When an H atom (neighbours Ga at 1.58 Å (which has 3 O), In at 2.13 Å (4 O); nearest O at 2.59 and 2.79 Å) at an O vacancy holding one H (charge 0; as H on metal; the missing O was bonded to 1 In and 2 Ga; nearest metals Ga at 1.7 Å, In at 2.3 Å, Ga at 2.5 Å, Ga at 3.5 Å and Zn at 3.6 Å) in reduced-density amorphous InGaZnO4 (ρ = 5.53 g cm⁻³) is calculated with DFT-r2SCAN (remark: a learned potential made the glass; it may ionize in a larger cell; this form is never the stable one in HSE06), the s-channel spin population in the atom's projector augmented-wave sphere is 0.014 electrons.
When a Ga atom (bonded to 4 O; 2.52 Å from the defect) at interstitial H (charge -1; as a hydroxyl; nearest metals Ga at 2.5 Å, In at 2.5 Å, Ga at 2.5 Å, Ga at 2.8 Å and In at 2.9 Å) in amorphous InGaO_x (In/Ga = 1/5) is calculated with HSE06 on r2SCAN geometries (remark: such values missed their lab check; a learned potential made the glass; metals trap two of the electrons, and in HSE06 such forms are almost never as stable as charge +1), the C_Q(⁷¹Ga) is 4.1 MHz.